Computed values

We ran r2SCAN on r2SCAN+rVV10 geometries on a surface Ni atom (bonded to H and 4 Si, and to Al of the adsorbate; 0.2 Å above the adsorbate-free surface's top heavy atom) beside intact adsorbed AlH3(NMe3) on bare (010) surface of NiSi (space group Pnma, b < a and b < c) (coverage 0.89 per nm²) (remark: the thin slab distorts; the surface is metastable, as it has a lower form; at best metastable, as a reacted form is lower) and found that its Ni Bader charge (ground state) is -0.61 e and its final-state partial charge on Ni from Bader analysis, including the charge of the core hole is -0.17 e.